First-principles data

crystal  space group  case  functional  atomic volume [Å3/atom]
lithium silver gallium sulfide LiAgGa₂S₄  I4̄2m, No. 121  (001)-plane biaxial strain: +2.4%  LDA  20.1
YLuPdZnO₆  R3, No. 146  -  r2SCAN  11.6
hafnium copper germanide HfCuGe  P6₃/mmc, No. 194  -  PBEsol  15.5
MgSiAsP  I212121  -  r2SCAN  22.0
Al2PAs  R3m  -  PET-OMat-S+D3(BJ) (machine-learned potential)  21.5
Mg-Ta-Cu compound Mg₂TaCu  I4/mmm, No. 139  -  r2SCAN+SOC  17.2
InGaAl2P4  P-42m  -  PET-OMAD-S (machine-learned potential)  21.5
Rb2TeF4Br2  I4/mmm  -  r2SCAN  27.7